Calculated properties

According to PET-OMat-S (machine-learned potential), TaTi2Si3C6 (space group P3m1) has a formation energy from the elements of -0.03 eV per atom.
According to r²SCAN, Na2ScTiO4 (space group P2/m) has a formation energy from the elements of -2.93 eV per atom.
At the PBEsol level, Sr2CN2Cl2 (space group #164) shows a formation energy from the elements of -1.57 eV per atom.
According to PBEsol, KLaSiSe2S2 (space group P21) has a formation energy from the elements of -1.39 eV per atom.
According to PET-OMat-S+D3(BJ) (machine-learned potential), TeAsI (space group #12) has a formation energy from the elements of -0.26 eV per atom.
According to SevenNet-l3i5 (machine-learned potential), Y3CoZn2Al3 (space group P-62m) has a formation energy from the elements of -0.52 eV per atom.
At the LDA level, Pd2PtFe2Mn (space group #12) (remark: doubtful: it includes the strain energy of another functional's geometry) shows a formation energy from the elements of 0.02 eV per atom.
According to RPA@r²SCAN, GaZnRuIr (space group #216) (remark: doubtful: it includes the strain energy of another functional's geometry) has a formation energy from the elements of -0.27 eV per atom.
According to r²SCAN, Ti4IrNi3 (space group R-3m) has a formation energy from the elements of -0.52 eV per atom.
At the r²SCAN+D3(BJ) level, GaInSSe (space group #186) shows a formation energy from the elements of -0.67 eV per atom.
According to r²SCAN, Sn3In2Pd3 (space group #166) has a formation energy from the elements of -0.14 eV per atom.
According to AM05, CdSiF6 (space group #148) has a formation energy from the elements of -2.77 eV per atom.
According to optPBE-vdW, Cu4Co3Ti3 (space group #156) (remark: doubtful: it includes the strain energy of another functional's geometry) has a formation energy from the elements of 0.14 eV per atom.
According to r²SCAN+D3(BJ), C18H4Cl4P4S4 (space group #2) has a formation energy from the elements of 0.10 eV per atom.
According to HSE06, Pb4S2SeTe (space group R3m) (remark: doubtful: it includes the strain energy of another functional's geometry) has a formation energy from the elements of -0.53 eV per atom.
According to r²SCAN, InSnO4 (space group #119) has a formation energy from the elements of -1.40 eV per atom.